At the r²SCAN level, a two-dimensional structure of GaTe shows an IP of 5.5 eV.
According to PBE, ZrCuSi2 (space group P4/nmm) (-1% (001) biaxial strain) has a N(E) within ~0.2 eV of EF of 0.402 states/eV per atom, an E(ε) − E(0) of 2.338 meV/atom and an average of the two in-plane principal stresses (tension taken as positive) of -2.368 GPa.
At the GW (G0W0 from PBE) level, KO3Br (space group R3m) (strained +3% in shear between [0001] and [11-20]) (remark: doubtful: the step to a band edge, which was taken from another method's bands, may not hold here) shows a theoretical E_gap of 6.1 eV.
At the LDA level, Mg2ZnHgSTe3 (space group Pmm2) (-1% (001) biaxial strain) shows a hole effective mass (harmonic mean over directions) of 0.510 m_0.